{"formula": "an antiparallel bilayer of CdCl2 sliding from AbC AcB to AbC BaC stacking", "case": "sites lettered from the bottom, anions in capitals", "xc": "HSE06-D3(BJ) on r2SCAN+rVV10 geometries", "remark": "not checked against measurements", "change in the electrostatic potential step (vacuum above minus below) [mV]": 28.7, "switchable 2D polarization (half the magnitude of the change in the vertical dipole per area) [pC/m]": 0.127}
{"formula": "HfSSe (S-Hf-Se from the bottom) on ZrS₂ bilayer sliding from AbC AbC to AbC BcA stacking", "case": "sites lettered from the bottom, anions in capitals, strained to a common lattice", "xc": "HSE06-D3(BJ) on r2SCAN+rVV10 geometries", "remark": "not checked against measurements", "change in the electrostatic potential step (vacuum above minus below) [mV]": -15.2, "switchable 2D polarization (half the magnitude of the change in the vertical dipole per area) [pC/m]": 0.067}
{"formula": "monolayer MgCl₂ on monolayer ZrS₂ (parallel, AbC AbC → AbC BcA sliding)", "case": "sites lettered from the bottom, anions in capitals, strained to a common lattice", "xc": "HSE06-D3(BJ) on r2SCAN+rVV10 geometries", "remark": "not checked against measurements", "change in the electrostatic potential step (vacuum above minus below) [mV]": -28.9, "switchable 2D polarization (half the magnitude of the change in the vertical dipole per area) [pC/m]": 0.128}
{"formula": "a parallel bilayer of H-WTe2 sliding from AbA BcB to AbA CaC stacking", "case": "sites lettered from the bottom, anions in capitals", "xc": "HSE06-D3(BJ) on r2SCAN+rVV10 geometries", "remark": "not checked against measurements", "change in the electrostatic potential step (vacuum above minus below) [mV]": 97.4, "switchable 2D polarization (half the magnitude of the change in the vertical dipole per area) [pC/m]": 0.431}
{"formula": "bilayer of α-In2Se3-type In2Te3 (fourfold side down) sliding from AbBcA BaAcB to AbBcA CbBaC stacking", "case": "sites lettered from the bottom, anions in capitals", "xc": "HSE06-D3(BJ) on r2SCAN+rVV10 geometries", "remark": "not checked against measurements; a layer's own planes slip at some shifts, so it may keep its form only by symmetry", "change in the electrostatic potential step (vacuum above minus below) [mV]": -77.3, "switchable 2D polarization (half the magnitude of the change in the vertical dipole per area) [pC/m]": 0.342}